{"compound": "interstitial H in non-crystalline InGaZnO4", "system": "EF at CBM, ½H2 as reference state, 168-atom structure no. 2", "method": "r²SCAN", "remark": "a learned potential made the glass; not checked against measurements; the trap may ionise in a larger cell", "formation energy of the charge -1 defect at its most stable site as an OH group with two electrons trapped alongside [eV]": 0.64}